Computed values

With LDA on r2SCAN+rVV10 geometries, we obtain for a freestanding HfO2 membrane with (110) faces and 8 cation layers, derived from the monoclinic P21/c polymorph (H2O uptake: 4 per 38 Å² per face) (remark: not checked against measurements) an energy measured from the monoclinic (P21/c) bulk and a reservoir of free H2O at 0 K of -341.1 meV per cation.
Calculations on a freestanding Hf0.5Zr0.5O2 membrane with (110) faces and 8 cation layers, derived from the monoclinic P21/c polymorph (1 H2O adsorbed on each side of the slab per 38 Å² cell, alternating Hf and Zr cation planes) with r2SCAN+rVV10 (remark: not checked against measurements) yield an energy measured from the monoclinic (P21/c) bulk and a reservoir of free H2O at 0 K of 284.7 meV per cation and an energy of the parent bulk crystal relative to the bulk monoclinic (P21/c) phase of 0.4 meV per cation.